DFT results

| Compound | Symmetry | Case | Theory | Remark | Density of electronic states g(E) within roughly 0.4 eV on either side of the Fermi level [states/eV per atom] | Maximum local spin moment [μB] |
|---|---|---|---|---|---|---|
| L10 MnNi | P4/mmm | at 6 GPa | GGA-PBEsol | doubtful: the run may have ended in a false, metastable or unconverged electronic or spin state | 0.942 | 2.757 |